DFT results

ZnCo<sub>3</sub>Ge<sub>2</sub> (P6/mmm)
functional: r2SCAN+rVV10
N(E) within ~0.2 eV of E<sub>F</sub>: 0.557 states/eV per atom
spin polarization near E<sub>F</sub>: -37.02 %
largest on-site spin moment: 0.791 μ_B

Sb<sub>4</sub>Se<sub>3</sub> (Pnma)
functional: HSE06+D3(BJ)
calculated direct band gap: 1.921 eV

TaPd (P4/mmm)
functional: PET-OMAD-S (machine-learned potential)
ΔH<sub>f</sub>: -0.32 eV atom⁻¹

GaAlAs2 (R-3m)
functional: HSE06
remark: without LO-TO splitting
highest Γ-point phonon frequency: 223 cm^-1

AgPbBr<sub>3</sub> (Pm), biaxial ε<sub>∥</sub> = -1.2%, (001) plane
functional: HSE06
calculated direct band gap: 3.457 eV

VGaF6 (R-3), +0.75% biaxial strain in the (0001) plane
functional: LDA
remark: doubtful: it relaxed to a cell whose proportions differ from the given one's by over 8%
lowest zone-center optical phonon frequency (negative if imaginary): 169.8 cm^-1

Ti4GaSn (P-6m2), -4.5% biaxial strain in the (11-20) plane
functional: PET-OMAD-S (machine-learned potential)
volume per atom: 15.8 Å^3/atom

TiPdGe (P-62m), +3.6% biaxial strain in the (0001) plane
functional: WC
N(E) within ~0.2 eV of E<sub>F</sub>: 0.447 states/eV per atom

LaTiC (Pmmn)
functional: HSE06
N(E) within ~0.2 eV of E<sub>F</sub>: 0.777 states/eV per atom

MgO<sub>2</sub> (Cmcm)
functional: RPA@r2SCAN
remark: doubtful: it includes the strain energy of another functional's geometry
ΔH<sub>f</sub>: -1.72 eV atom⁻¹
expt.: MgO2 (Pa-3): formation enthalpy = -148.9 kcal/mol (298 K)

MgZrIrIn (F-43m), -1.5% strain applied along the [110] axis
functional: r²SCAN
crystal density: 9.822 g/cc
average nearest-neighbor distance: 2.840 Å
minimum distance from Ir to its nearest neighbors: 2.837 Å
longest center-to-vertex distance in the Ir coordination polyhedron: 2.868 Å
average Poisson strain: 0.531 %

Sc<sub>3</sub>InAl<sub>2</sub>N<sub>6</sub> (Pmmm)
functional: r²SCAN
ΔH<sub>f</sub>: -1.45 eV atom⁻¹